Simulation summary

formula & system & functional & remark & energy relative to Ab Bc stacking [meV per unit cell] & interlayer spacing between the facing atomic planes [Å] \\
\hline
parallel bilayer of BN in Ab Ab stacking & strain: -4% biaxial, stacking order: bottom → top, anions: uppercase & optB86b-vdW & not checked against measurements; sensitive to the choice of valence shells & 23.69 & 3.504 \\